First-principles data

* ScSnTe3 (space group P21/m): r2SCAN+rVV10 real part of the relative permittivity at 633 nm 13, dielectric loss factor ε″ at 633 nm wavelength 9.5
* Sr6Sn2NS (space group Fm-3m): r2SCAN+rVV10 real part of the relative permittivity at 633 nm 11, dielectric loss factor ε″ at 633 nm wavelength 3.7
* Sc2Ir5SiB2 (space group P4/mbm): r2SCAN real part of the relative permittivity at 633 nm 15, dielectric loss factor ε″ at 633 nm wavelength 15
* La2Pt2Ag3 (space group C2/m): r2SCAN real part of the relative permittivity at 633 nm 0.42, dielectric loss factor ε″ at 633 nm wavelength 14
* La5RuTe2 (space group Pbam): r2SCAN+rVV10 real part of the relative permittivity at 633 nm -1.7, dielectric loss factor ε″ at 633 nm wavelength 13
* HfFe2Al10 (space group Cmcm): r2SCAN real part of the relative permittivity at 633 nm 7.6, dielectric loss factor ε″ at 633 nm wavelength 29
* Y2CuN (space group Cmcm): r2SCAN real part of the relative permittivity at 633 nm 4.0, dielectric loss factor ε″ at 633 nm wavelength 9.0
* Ba2BiTe4 (space group C2/m): r2SCAN+rVV10 real part of the relative permittivity at 633 nm 4.2, dielectric loss factor ε″ at 633 nm wavelength 7.0
* Au5Ge (space group C2): r2SCAN real part of the relative permittivity at 633 nm -14, dielectric loss factor ε″ at 633 nm wavelength 20
* Ca2Ni3Ga (space group P63/mmc): r2SCAN real part of the relative permittivity at 633 nm -8.9, dielectric loss factor ε″ at 633 nm wavelength 16
* SrSc4O6 (space group Cmcm): r2SCAN real part of the relative permittivity at 633 nm -1.6, dielectric loss factor ε″ at 633 nm wavelength 2.7
* Y2Rh5B4 (space group Fmmm): r2SCAN real part of the relative permittivity at 633 nm -1.0, dielectric loss factor ε″ at 633 nm wavelength 21
* MgHf4In5 (space group P4/mmm): r2SCAN real part of the relative permittivity at 633 nm 4.4, dielectric loss factor ε″ at 633 nm wavelength 21
* PtInTe4 (space group C2/m): r2SCAN+rVV10 real part of the relative permittivity at 633 nm -1.7, dielectric loss factor ε″ at 633 nm wavelength 26
* Ca2NiCu2 (space group Immm): r2SCAN real part of the relative permittivity at 633 nm -8.2, dielectric loss factor ε″ at 633 nm wavelength 13
* CaLa4Au5 (space group P4/mmm): r2SCAN real part of the relative permittivity at 633 nm -7.2, dielectric loss factor ε″ at 633 nm wavelength 14
* CaPtGa3 (space group Cmcm): r2SCAN real part of the relative permittivity at 633 nm -2.3, dielectric loss factor ε″ at 633 nm wavelength 21
* Ta3V8W (space group P3m1): r2SCAN real part of the relative permittivity at 633 nm 7.2, dielectric loss factor ε″ at 633 nm wavelength 39
* Y2MnAl3 (space group R-3m): r2SCAN real part of the relative permittivity at 633 nm -4.4, dielectric loss factor ε″ at 633 nm wavelength 19
* La4ZnAl2 (space group R-3m): r2SCAN real part of the relative permittivity at 633 nm -3.0, dielectric loss factor ε″ at 633 nm wavelength 19
* ZrAuZn (space group P-6m2): r2SCAN real part of the relative permittivity at 633 nm -3.9, dielectric loss factor ε″ at 633 nm wavelength 22
* La2Ag3GaAl4 (space group P-4m2): r2SCAN real part of the relative permittivity at 633 nm -1.9, dielectric loss factor ε″ at 633 nm wavelength 21
* GdOs2Al2B (space group P4/mmm): r2SCAN real part of the relative permittivity at 633 nm 2.5, dielectric loss factor ε″ at 633 nm wavelength 14
* HfZr2As3 (space group Immm): r2SCAN real part of the relative permittivity at 633 nm 1.8, dielectric loss factor ε″ at 633 nm wavelength 9.5
* Ba3Rh4In2 (space group C2/m): r2SCAN real part of the relative permittivity at 633 nm 0.16, dielectric loss factor ε″ at 633 nm wavelength 15
* Mg5Si3 (space group I4/mcm): r2SCAN real part of the relative permittivity at 633 nm 9.2, dielectric loss factor ε″ at 633 nm wavelength 30
* Y3Ni4Sn4 (space group Immm): r2SCAN real part of the relative permittivity at 633 nm -3.2, dielectric loss factor ε″ at 633 nm wavelength 11
* Y3RhPt2 (space group Cmmm): r2SCAN real part of the relative permittivity at 633 nm -4.7, dielectric loss factor ε″ at 633 nm wavelength 9.9
* Pt2Cu3Zn4 (space group C2/m): r2SCAN real part of the relative permittivity at 633 nm -15, dielectric loss factor ε″ at 633 nm wavelength 9.3
* Mg2Pd5Bi (space group Pbam): r2SCAN real part of the relative permittivity at 633 nm -9.9, dielectric loss factor ε″ at 633 nm wavelength 21
* Mg2IrGa6 (space group P-3m1): r2SCAN real part of the relative permittivity at 633 nm -6.6, dielectric loss factor ε″ at 633 nm wavelength 24
* MgZrPt2Zn2 (space group P-3m1): r2SCAN real part of the relative permittivity at 633 nm -4.6, dielectric loss factor ε″ at 633 nm wavelength 17